Calculated properties

r2SCAN+rVV10, from the Fermi surface run on Au3BaK2Sb3 (P6_3/mcm) finished: mean plasma frequency = 3.62 eV
r2SCAN+rVV10, from the Fermi surface run on RuY2I2 (P-3m1) finished: mean plasma frequency = 0.98 eV